We ran GGA-PBEsol on the (112) surface of Rb2Zn2P2Cl (I4/mmm) and found that its surface energy is 0.32 J/m2. When InPS (P213) is calculated with HSE, the calculated band gap is 1.30 eV. When potassium thulium oxide (K3TmO3) (C2/m) is calculated with HSE (remark: 4f levels left out), the calculated band gap is 3.65 eV. We ran HSE on ZnInGaGeAs4 (Pc) and found that its formation energy is -0.30 eV/atom. We ran r²SCAN+rVV10 on CsAgCuNbTe4 (Ama2) and found that its volume is 33.6 Å³/atom. When a (112) slab of Ho-Sc-Zn compound HoScZn (Pnma) is calculated with GGA-PBEsol, the work function is 3.51 eV. We ran HSE on Cs4AgCdSnSb (Cm) and found that its calculated band gap is 0.87 eV. We ran GGA-PBEsol on titanium vanadium boride (TiVB2) (Pmma) and found that its volume is 9.6 Å³/atom. Experimentally, LiC6 (P6/mmm) has a plasma energy of 5.5 eV (in the basal plane, optical reflectance). We ran r²SCAN on LiC6 (Cmmm) and found that its plasma energy in r2SCAN is 5.39 eV, its resistivity at 300 K of a square wire 8 nm wide in r2SCAN is 14.4 μΩ cm, its phonon-limited resistivity at 77 K by Ziman's formula in r2SCAN is 0.54 μΩ cm, its Drude lifetime of the electrons at 300 K in r2SCAN is 30.5 fs, its rise of the phonon-limited resistivity with temperature at 300 K in r2SCAN is 0.582 % per K and its ratio of the highest to the lowest resistivity by direction in r2SCAN is 4.91. We ran r²SCAN on MgTiRuSi (F-43m) and found that its net magnetic moment is 0.00 μB/atom. We ran r²SCAN+rVV10 on Cs3NaMgSe2I2 (I-4m2) and found that its volume is 37.3 Å³/atom. When scandium hafnium nitride (Sc5Hf3N8) (R-3m) is calculated with r²SCAN, the bulk modulus is 237 GPa.